According to r²SCAN, N1 O1 P1 (I2<sub>1</sub>2<sub>1</sub>2<sub>1</sub>) (temperature: 300) has a r2SCAN Boltzmann-transport lattice thermal conductivity κ<sub>l</sub> along the best-conducting direction at 300 K of 63.10 W m-1 K-1, an isotropic average of the lattice thermal conductivity tensor at 300 K without isotopic disorder (phonon Boltzmann equation, r2SCAN meta-GGA) of 56.34 W m-1 K-1, a τ<sub>4ph</sub>⁻¹/τ<sub>tot</sub>⁻¹ for heat-carrying modes (r2SCAN-BTE, T = 300 K) of 7.0 %, a phonon mean free path at 50% cumulative lattice thermal conductivity at 300 K (BTE, r2SCAN) of 57.2 nm, a lattice thermal conductivity along the a axis at 300 K from the Boltzmann transport equation with r2SCAN of 54.05 W m-1 K-1 and a κ<sub>lat</sub>,b (300 K, BTE, r2SCAN) of 63.10 W m-1 K-1. At the r2SCAN+rVV10 level, wurtzite CdSe (temperature: 300) shows a r2SCAN Boltzmann-transport lattice thermal conductivity κ<sub>l</sub> along the best-conducting direction at 300 K of 5.58 W m-1 K-1, an isotropic average of the lattice thermal conductivity tensor at 300 K without isotopic disorder (phonon Boltzmann equation, r2SCAN meta-GGA) of 5.34 W m-1 K-1, a relative weight of four-phonon processes in the scattering of heat-conducting phonons at 300 K from r2SCAN with van der Waals interactions of 45 %, a phonon mean free path at 50% cumulative lattice thermal conductivity at 300 K (BTE, r2SCAN) of 69.2 nm, a lattice thermal conductivity along the a axis at 300 K from the Boltzmann transport equation with r2SCAN of 5.08 W m-1 K-1 and a κ<sub>lat</sub>,b (300 K, BTE, r2SCAN) of 5.08 W m-1 K-1. Measurements on it find a thermal conductivity of 6.2 W/(m K) (hexagonal, point group 6mm, single crystal, in the basal plane, 293 K).